{"formula": "PbCdSSe", "sg": "P63mc, no. 186", "xc": "DFT-LDA", "remark": "doubtful: it includes the strain energy of another functional's geometry", "formation energy [eV per atom]": -0.46}
{"formula": "Al2In2Sb3N", "sg": "Cmm2, no. 35", "xc": "DFT-LDA", "remark": "doubtful: the cell and its end members may not have kept one structure", "E_mix (ref. In4Sb3N and Al4Sb3N, both P-43m) [meV/atom]": -24.69}
{"formula": "In3GaSe2S2", "sg": "P3m1, no. 156", "case": "tin substitutional on indium (next to 1 In and 3 S), 1 in 12", "xc": "r²SCAN+D3(BJ)", "remark": "doubtful: the moment doesn't fit the electron count, so bands are partly filled on this k-mesh", "total magnetic moment per cell [μB]": 0.777, "max. atomic spin moment ms [μB]": 0.113}
{"formula": "IrPtGeSi(010) surface", "sg": "Pmc21, no. 26", "case": "18.2 Å film", "xc": "optB86b-vdW", "electronic density of states near the Fermi level (within about 0.2 eV) [states/eV per atom]": 0.189}
{"formula": "Zr2AlC MAX phase", "sg": "P63/mmc", "xc": "DFT (PBEsol)", "electronic density of states near the Fermi level (within about 0.4 eV) [states/eV per atom]": 0.402}
{"formula": "BaCP2", "sg": "R-3m", "case": "(10-10) surface, 9.0 Å film", "xc": "DFT-LDA", "remark": "doubtful: it includes the strain energy of another functional's geometry", "specific surface energy [J/m2]": 0.04}
{"formula": "In3P2As(11-20) surface", "sg": "P3m1, no. 156", "case": "4.2 Å film", "xc": "DFT (PBEsol)", "nearest-neighbor distance averaged over all atoms [angstrom]": 2.506, "vertical distance between the film's topmost and bottommost nuclei [angstrom]": 2.832, "minimum atomic pair distance r_min [angstrom]": 2.484}
{"formula": "PdTaNbS6", "sg": "Cm", "case": "sheet, 1 layer", "xc": "PBE+D3(BJ)", "formation energy [eV per atom]": -0.84}
{"formula": "GeSe", "case": "2D sheet", "xc": "DFT (PBE)", "ionization energy [eV]": 4.50}
{"formula": "Ba2ZnTeO6", "sg": "Fm-3m", "xc": "MACE-MPA-0 (machine-learned potential)", "formation energy [eV per atom]": -2.12}
{"formula": "Ag3BiSe3", "sg": "R3c, no. 161", "xc": "PET-OMAD-S+D3(BJ) (machine-learned potential)", "formation energy [eV per atom]": -0.08}
{"formula": "Ta2W2CN3", "sg": "Cmm2, no. 35", "case": "neutral carbon vacancy, 32-atom cell, from the pure elements", "xc": "MACE-MPA-0 (machine-learned potential)", "defect formation energy [eV]": 1.47}
{"formula": "CsC8(10-10) surface", "sg": "P6/mmm, no. 191", "case": "17.2 Å film", "xc": "DFT (PBEsol)", "specific surface energy [J/m2]": 2.60}
{"formula": "C11b HfPd2(110) surface", "case": "7.3 Å film", "xc": "DFT (PBE)", "WF [eV]": 4.34}
{"formula": "K2TiF6", "sg": "P-3m1", "case": "(10-10) surface, 4.9 Å film", "xc": "SevenNet-0 (machine-learned potential)", "specific surface energy [J/m2]": 0.23}
{"formula": "Cu2TlSe2", "sg": "I4/mmm, no. 139", "xc": "r2SCAN meta-GGA", "electronic density of states near the Fermi level (within about 0.4 eV) [states/eV per atom]": 0.486}